Simulation summary

DFT (r2SCAN) run on Li2MgHgSb2 (space group P-4m2) finished: calculated minimum direct band gap = 0.491 eV
r2SCAN0 run on LiBSe2 (space group I-42d), at 1.5 GPa finished: calculated minimum direct band gap = 3.633 eV
r2SCAN+SOC run on BeZn4Se3Te2 (space group Imm2), -0.5% uniaxial strain along [010] finished: calculated minimum direct band gap = 1.603 eV
PBEsol+SOC run on YInOSe2 (space group P4/nmm) finished: calculated minimum direct band gap = 0.616 eV